Calculated properties

Crystal; Space group; Functional; Crystallographic density D_x [g/cm3]; Cohesive energy per atom [eV per atom]; Density of states at the Fermi energy [per eV per atom]
Rh₂CuIn; No. 225; r2SCAN; 10.89; 4.51; 0.75